Computed values

Q: What does DFT-r2SCAN give for KSiTe2 (space group Fmm2)?
A: The crystallographic density Dx is 3.48 g/cm^3, the signed distance to the hull of all other phases (positive above) is 40 meV atom⁻¹ and the cohesive energy Ec is 3.11 eV per atom.

Q: What does DFT-r2SCAN give for Mo5As2P4 (space group R3m)?
A: The crystallographic density Dx is 7.29 g/cm^3, the cohesive energy Ec is 4.85 eV per atom and the D(EF) is 0.332 per eV per atom.

Task: estimate the DFT-r2SCAN result for AlIr2O6 (space group Cmmm).
Answer: crystallographic density Dx 9.25 g/cm^3, signed distance to the hull of all other phases (positive above) 36 meV atom⁻¹, cohesive energy Ec 5.41 eV per atom and D(EF) 0.23 per eV per atom

Q: What does r²SCAN+rVV10 give for BaLa7SbAs5S2 (space group Pmma)?
A: The crystallographic density Dx is 5.80 g/cm^3, the signed distance to the hull of all other phases (positive above) is 39 meV atom⁻¹, the cohesive energy Ec is 5.44 eV per atom and the D(EF) is 0.19 per eV per atom.